hybrid DFT (HSE06) predicts that Te substituting for S (Te(S)) in Be2Zn3SSe4 (space group I-4m2) (1 out of 5) has a computed largest gap near E_F of 3.018 eV and a computed HOMO-LUMO energy gap ΔE_HL of 3.018 eV.

HSE06@PBE predicts that a neutral O interstitial in zinc-blende AlAs (space group F-43m) (32-atom cell) has a computed largest gap near E_F of 1.960 eV and a computed HOMO-LUMO energy gap ΔE_HL of 1.960 eV. As measured, undoped AlAs (F-43m) has a band gap of 2.16 eV (approximate).

HSE06+D3(BJ) gives O1-NiO2 (space group P-3m1) a computed largest gap near E_F of 2.471 eV and a computed HOMO-LUMO energy gap ΔE_HL of 2.471 eV.

DFT-PBEsol predicts that P substituting for Se in YAgSSe (space group P21) (1 in 8) has a computed largest gap near E_F of 0.904 eV and a computed HOMO-LUMO energy gap ΔE_HL of 0.000 eV.

DFT-PBEsol predicts that Se substituting for Mg (Se(Mg)) in MgSiO3 post-perovskite (space group Cmcm) (16.7% Se doping) has a computed largest gap near E_F of 1.897 eV and a computed HOMO-LUMO energy gap ΔE_HL of 1.897 eV. As measured, undoped MgSiO3 (enstatite, Pbca) has a band gap of 8.8 eV (300 K, normal-incidence specular reflectance).

hybrid DFT (HSE06) predicts that a neutral In vacancy in InGa3P3Sb (space group Pmm2) (32-atom cell) has a computed largest gap near E_F of 0.790 eV and a computed HOMO-LUMO energy gap ΔE_HL of 0.000 eV.

HSE06+D3(BJ) predicts that Sb substituting for As (Sb(As)) (site 1 of 4) in anorpiment (As2S3) (1 out of 16) has a computed largest gap near E_F of 2.661 eV and a computed HOMO-LUMO energy gap ΔE_HL of 2.661 eV. As measured, undoped As2S3 (amorphous) has an optical gap of 2.35 eV.

DD-r2SCANH gives Zn substituting for Cd (site 3 of 3) in MgCd6Te7 (space group Cm) (1 in 12) a computed largest gap near E_F of 1.951 eV and a computed HOMO-LUMO energy gap ΔE_HL of 1.951 eV.

DFT (LDA) gives Mg3Cd3Se4Te2 (space group P3m1) a computed largest gap near E_F of 0.362 eV and a computed HOMO-LUMO energy gap ΔE_HL of 0.362 eV.

hybrid DFT (HSE06) predicts that CaZr2TeO8 (space group Cmmm) has a computed largest gap near E_F of 3.940 eV and a computed HOMO-LUMO energy gap ΔE_HL of 3.940 eV.

r2SCAN-L predicts that neutral H at an interstitial site (H(i)) in BaOsCoO6 (space group P312) (27-atom supercell) has a computed largest gap near E_F of 0.254 eV and a computed HOMO-LUMO energy gap ΔE_HL of 0.254 eV.

DD-r2SCANH gives Rb2PdSSe (space group Cmc2_1) a computed largest gap near E_F of 2.544 eV and a computed HOMO-LUMO energy gap ΔE_HL of 2.544 eV.

DD-r2SCANH predicts that a neutral missing In atom (v(In)) (site 2 of 2) in ScIn2N3 (space group P3m1) (24-atom supercell) has a computed largest gap near E_F of 1.048 eV, a computed HOMO-LUMO energy gap ΔE_HL of 1.048 eV, a net magnetic moment of the simulation cell (spin only) of 3 μB and a maximum spin magnetic moment on a single atom of 0.560 μB.

hybrid DFT (HSE06) gives cubic double perovskite Ba2UZnO6 a computed largest gap near E_F of 3.727 eV and a computed HOMO-LUMO energy gap ΔE_HL of 3.727 eV.

hybrid DFT (HSE06) gives a neutral Ag-on-Se antisite (Ag(Se)) in Ba2Ag2SeTeF2 (space group P4mm) (32-atom supercell) (remark: doubtful) a computed largest gap near E_F of 1.559 eV and a net magnetic moment of the simulation cell (spin only) of 1 μB.

DD-r2SCANH gives Ba substituting for La (Ba(La)) in LaCoH6 (space group R-3m) (1 out of 4) a computed largest gap near E_F of 1.742 eV, a computed HOMO-LUMO energy gap ΔE_HL of 0.000 eV, a net magnetic moment of the simulation cell (spin only) of 1 μB and a maximum spin magnetic moment on a single atom of 0.387 μB.